Q: What does DFT (LDA) give for the tetragonal (P42/nmc) phase of Hf<sub>0.5</sub>Zr<sub>0.5</sub>O<sub>2</sub> doped with Gd on 6.25% of cation sites, with 1.56% of the O sites vacant for charge compensation (Hf<sub>15</sub>Zr<sub>15</sub>Gd<sub>2</sub>O<sub>63</sub> SQS supercell, one configuration, matched to the polar phase's (001) plane at +1% biaxial strain, own lowest-energy orientation) (remark: not checked against measurements; the tetragonal cell is distorted, and is tetragonal only on average)?
A: The ε<sub>∞</sub> (mean) is 5.23.

Task: estimate the scalar-relativistic r2SCAN result for the Cl–W pair (neutral atoms, isolated) (lowest state found, E(AB) − E(A) − E(B)) (remark: not checked against measurements).
Answer: V(r = 0.7 Å) 554.7 eV, V(r = 0.8 Å) 338.8 eV and V(r = 0.9 Å) 209.1 eV

Q: What does harmonic transition-state theory on RPBE//rev-vdW-DF2 give for the Mo(C<sub>6</sub>H<sub>6</sub>)* ⟶ Mo* + C<sub>6</sub>H<sub>6</sub>* dissociation on the Si-terminated (110) facet of Mo<sub>3</sub>Si (remark: a much lower path may exist; DFT didn't follow the whole path)?
A: The log10 k<sub>f</sub>(200 °C) in s⁻¹ is -18.4, the log10 k<sub>f</sub>(300 °C) in s⁻¹ is -13.2, the log10 k<sub>f</sub>(400 °C) in s⁻¹ is -9.5 and the log10 k<sub>b</sub> (s⁻¹ per site, unit coverages) at 300 °C is -1.2.

Q: What does r2SCAN+rVV10//rev-vdW-DF2 give for AlHCl₂* → AlCl₂* + H* on Mo(110) (remark: the same calculation in rev-vdW-DF2 missed its lab check)?
A: The E<sub>a</sub> from the adsorbed reactant is 0.13 eV and the saddle-point energy with respect to the gaseous reactant is -2.80 eV.

Q: What does r2SCAN+rVV10//rev-vdW-DF2 give for HCN(ads) → CH(ads) + N(ads) on Ir(111) at a C precoverage of 3.9 nm⁻² (1.03 nm² of surface per periodic cell) (remark: the same calculation in rev-vdW-DF2 missed its lab check on clean surfaces' barriers; the barrier may be too high, as the path starts above the reactants' lowest state; the layer rearranges into a higher form than its reference, and a lower one may exist; the search may have missed a lower arrangement of the layer)?
A: The E<sub>a</sub> from the adsorbed reactant is 1.50 eV, the E<sub>TS</sub> − E(separately adsorbed products) is 1.82 eV, the saddle-point energy with respect to the gaseous reactant is 0.31 eV and the TS energy shift, covered minus clean surface, gas-referenced is 1.11 eV.

Q: What does DD-PBE0 give for interstitial O in amorphous Ga2O3 (remark: a learned potential made the glass; not checked against measurements, and a related check on crystals missed)?
A: The SD of the (0/-2) CTL over sites is 0.21 eV and the SD over sites of the (0/-2) CTL above the VBM is 0.26 eV.

Task: estimate the rev-vdW-DF2 result for outward diffusion of O at the ferromagnetic Co(0001) surface (oxygen at 2.1 atoms/nm², resurfacing from the most favorable site at most 2.15 Å deep to the most favorable surface site).
Answer: zero-point-exclusive overall barrier height 0.04 eV, ZPE correction to the activation energy -0.01 eV and pre-exponential factor k<sub>0</sub> of the rate coefficient at 300 °C 5.9e+12 s⁻¹

Q: What does transition-state theory on HSE06-D3(BJ)//r2SCAN+rVV10 give for the ligand transfer F* + AlH(CH3)2 → H* + AlF(CH3)2, which hands H to a top Zn atom (originally bonded to 4 F and 1 O) on fluorinated w-ZnO(10-10) (11.9 F/nm²) (simulation cell with a 1.34 nm² cross-section parallel to the surface) (remark: r2SCAN+rVV10 missed its lab check on barriers; a lower path may exist; the products lie above the transition state; the surface is metastable, as it has a lower form)?
A: The log10 of the rate constant (s⁻¹) from the adsorbed state at 150 °C is 7.0, the log10 of the rate constant (s⁻¹) from the adsorbed state at 250 °C is 8.2 and the log10 of the rate constant (s⁻¹) from the adsorbed state at 350 °C is 9.1.